Simulation summary

RhCuAg7 [Imm2] was studied in r²SCAN+SOC (remark: doubtful: it includes the strain energy of another functional's geometry), where its excess enthalpy over a mechanical mixture of I4/mmm RhCu8 and I4/mmm RhAg8 equals 41.18 meV/atom.